Simulation summary

| Formula | Functional | Remark | E(step foot) − E(terrace) [eV] |
|---|---|---|---|
| Zr/Ag(100), single adatom at a close-packed step | DFT (PBEsol) | the adatom is metastable, as it's lower once it enters or rearranges the surface; functionals disagree on its spin | -0.713 |